Simulation summary

r2SCAN predicts that ThReB₄ (Cmmm, orthorhombic) has a lattice constant a of 7.480 Å, a lattice constant b of 9.571 Å, a lattice constant c of 3.738 Å, a density of 11.45 g/cm³, a mean distance to the nearest neighbour of 2.029 Å and a mean distance from Re to its 11 nearest neighbours of 2.441 Å.
PBEsol gives Ga substituting for Si in HfSiC2 (P63mc) (under +0.8% of biaxial strain in the (0001) plane (on the ordered crystal's own axes), 1 in 8) a lattice constant a of 3.369 Å, a lattice constant c of 10.68 Å, a mean distance from the doped site to its 4 nearest neighbours of 2.088 Å and a change in volume per atom of 0.263 %.
PBEsol predicts that indium incorporated on the aluminum sublattice (next to 7 Al and 7 Co) in Co₇Al₉ (Pm3̄m, cubic) (1 in 18) has a lattice constant a of 5.765 Å, a mean distance from the doped site to its 14 nearest neighbours of 2.718 Å and a change in volume per atom of 2.039 %.
PBEsol predicts that lithium chloride (Immm, orthorhombic) (under +1.5% of biaxial strain in the (110) plane) has a lattice constant a of 3.562 Å, a lattice constant b of 3.632 Å and a lattice constant c of 5.137 Å.
PBE gives InGaAl2P4 (Pm) a lattice constant a of 6.878 Å, a lattice constant b of 3.970 Å, a lattice constant c of 6.889 Å and a β of the conventional cell of 109.5 °.
PBEsol predicts that Zr₄CN₃ (C2/m, monoclinic) has a lattice constant a of 10.74 Å, a lattice constant b of 3.241 Å, a lattice constant c of 5.612 Å, a density of 7.230 g/cm³, a mean distance to the nearest neighbour of 2.282 Å and a β of the conventional cell of 99.97 °.
PBE gives nickel incorporated on the iron sublattice in KFeTe₂ (C2/c, monoclinic) (under +3% of biaxial strain in the (010) plane, 1 in 8) a lattice constant a of 8.035 Å, a lattice constant b of 12.32 Å, a lattice constant c of 6.110 Å, a mean distance from the doped site to its 4 nearest neighbours of 2.519 Å and a change in volume per atom of -1.040 %.
PBEsol predicts that platinum incorporated on the iridium sublattice in C15 CaIr₂ (Fd3̄m, cubic) (1 in 16) has a lattice constant a of 7.492 Å, a mean distance from the doped site to its 6 nearest neighbours of 2.683 Å and a change in volume per atom of 0.279 %.
PBEsol predicts that antimony incorporated on the molybdenum sublattice (site 2 of 2) in TiMo₃N₄ (P6̄m2, hexagonal) (1 in 12) has a lattice constant a of 2.845 Å, a lattice constant c of 11.38 Å, a mean distance from the doped site to its 6 nearest neighbours of 2.371 Å and a change in volume per atom of 2.674 %.
PBE+D3(BJ) predicts that arsenic incorporated on the tellurium sublattice in ordered MoS₁.₅Te₀.₅ (P6̄m2, hexagonal) (1 in 6) has a lattice constant a of 3.204 Å, a lattice constant c of 25.04 Å, a mean distance from the doped site to its 3 nearest neighbours of 2.556 Å and a change in volume per atom of -1.288 %.
r2SCAN predicts that nitrogen incorporated on the carbon sublattice (next to 4 Hf and 2 V) in VHf₂NbC₄ (Pmmm, orthorhombic) (6.25% N) has a lattice constant a of 3.171 Å, a lattice constant b of 4.499 Å, a lattice constant c of 6.332 Å, a mean distance from the doped site to its 6 nearest neighbours of 2.276 Å and a change in volume per atom of -0.250 %.
PBE gives germanium incorporated on the phosphorus sublattice (next to 1 Al and 3 Ga) in Ga₂AlP₂Sb (P3m1, trigonal) (1 in 8) a lattice constant a of 4.045 Å, a lattice constant c of 10.15 Å, a mean distance from the doped site to its 4 nearest neighbours of 2.443 Å and a change in volume per atom of 0.315 %.